First-principles data

1. HfRe2S3Se2Te in Cm, (001)-plane biaxial strain: -2.4%: r2SCAN+rVV10 length of lattice vector a 16.75 angstrom, b-axis lattice constant 3.263 angstrom, c-axis length 6.905 angstrom, ρ_calc 8.579 g/cm³, avg. NN distance rNN 2.458 angstrom, distance from rhenium to the closest atom in its first coordination shell 2.342 angstrom